Task: estimate the DD-r2SCAN result for a defect pair of a Ta atom occupying a Hf lattice site and a N atom occupying an O lattice site (Ta_Hf–N_O) in HfZrO4 (Pc, monoclinic) (ordered alloy, lowest-energy configuration for each charge state) (remark: not checked against measurements).
Answer: lowest principal value of the elastic dipole (positive if it expands the crystal) (charge 0) -3.8 eV, middle principal value of the elastic dipole (positive if it expands the crystal) (charge 0) -2.0 eV and highest principal value of the elastic dipole (positive if it expands the crystal) (charge 0) -1.2 eV

Task: estimate the DFT-HSE06 result for a defect pair of a vacancy on the C sublattice and a Ge atom occupying a Si lattice site (V_C–Ge_Si) in 4H-SiC (P63mc, hexagonal) (lowest formation energy configuration for each q) (remark: not checked against measurements).
Answer: lowest principal value of the elastic dipole (positive if it expands the crystal) (charge +1, Fermi level at the valence band top) -4.0 eV, middle principal value of the elastic dipole (positive if it expands the crystal) (charge +1, Fermi level at the valence band top) -1.2 eV and highest principal value of the elastic dipole (positive if it expands the crystal) (charge +1, Fermi level at the valence band top) 9.5 eV

Q: What does DFT-r2SCAN give for a Hf atom occupying a Ga lattice site (Hf_Ga) in CuAu-I ordered InGaAs2 (P-4m2, tetragonal) (ordered alloy, lowest-energy configuration for each charge state) (remark: not checked against measurements)?
A: The lowest principal value of the elastic dipole (positive if it expands the crystal) (charge +1, Fermi level at the valence band top) is 2.5 eV, the middle principal value of the elastic dipole (positive if it expands the crystal) (charge +1, Fermi level at the valence band top) is 6.5 eV and the highest principal value of the elastic dipole (positive if it expands the crystal) (charge +1, Fermi level at the valence band top) is 6.5 eV.

Task: estimate the DFT-r2SCAN result for Hf on La's site next to Sr on La's site in hexagonal La2O3 (P-3m1) (in its lowest form at each charge) (remark: unreliable, as a carrier is only weakly bound; depends on the cell's size; not checked against measurements).
Answer: lowest principal value of the elastic dipole (positive if it expands the crystal) (charge -2, Fermi level at the valence band top) 2.5 eV, middle principal value of the elastic dipole (positive if it expands the crystal) (charge -2, Fermi level at the valence band top) 3.3 eV and highest principal value of the elastic dipole (positive if it expands the crystal) (charge -2, Fermi level at the valence band top) 5.0 eV